Crystal, Symmetry, System, Method, Remark, Result
Sc2CoSi2, C2/m, "(010) surface, 3.9 Å film", DFT-LDA, -, calculated band-gap energy 0.00 eV
Pd₅Fe₄(110) slab, "I4/mmm, no. 139", 11.3 Å thick film, DFT (PBEsol), -, net magnetization 1.52 μ_B/atom
Ru₃W(100) slab, "I4/mmm, no. 139", 7.6 Å thick film, HSE12, -, mean density of states in a window of roughly ±0.2 eV centred on EF 0.679 states/eV per atom
MnCa₂Br₆, "C2/m, no. 12", "nanosheet, 1-layer", optPBE-vdW, -, me* 1.67 m_e
Ni2Mo3O8, P63mc, "neutral Mo vacancy, 26-atom cell", hybrid DFT (HSE06), -, mean outward relaxation of the nearest neighbours around the defect 0.083 angstrom; max. displacement of host atoms 0.558 angstrom
Al₄GaIn₅P₆Sb₄, "Cm, no. 8", -, DFT (r2SCAN), -, V/N 26.5 Å³ per atom
Al₃InP₂As₂, "R3m, no. 160", -, vdW-DF3-opt1, -, calculated minimum vertical band gap 1.519 eV
Pb₂AlHf₅(101) slab, "I4/mcm, no. 140", 4.9 Å thick film, DFT (r2SCAN), -, surface formation energy 1.47 J m⁻²
Al₂Ga₆As₇Sb, "Pmm2, no. 25", "N_As center (site 3 of 4), site fraction 1/14", DFT-LDA, doubtful: it includes the strain energy of another functional's geometry, ΔE_sub 0.04 eV
Sn₂Ge₂Si₃, "Cm, no. 8", "neutral V_Sn center (next to 3 Ge and 1 Sn), periodic cell with 42 atoms", DFT (PBEsol), -, calculated energy gap between occupied and unoccupied states 0.000 eV
Pd₃NbMg₂(101) slab, "P4/mmm, no. 123", 14.1 Å thick film, OFR2, -, mean density of states in a window of roughly ±0.2 eV centred on EF 0.547 states/eV per atom
ZnAu₂Mn, -, "(110)-cut slab, thickness ~9 Å, Pd replacing the outermost Au atoms", DFT (PBEsol), -, mean density of states in a window of roughly ±0.2 eV centred on EF 0.507 states/eV per atom; spin polarisation in the vicinity of the Fermi level -22.64 %; maximum spin magnetic moment on a single atom 4.156 μ_B